Simulation summary

| Compound | Space group | System | Theory | Remark | Total energy per atom referenced to zero strain [meV atom⁻¹] | Axial stress under uniaxial loading (tensile positive) [GPa] |
|---|---|---|---|---|---|---|
| rock-salt CaS | Fm-3m | -1% uniaxial strain along [001] | revPBE | - | 0.824 | -1.103 |
| LiCr3O8 | Pnnm, no. 58 | +2% uniaxial deformation along [001] | PET-OMat-S (machine-learned potential) | not the ground state | 2.213 | 2.864 |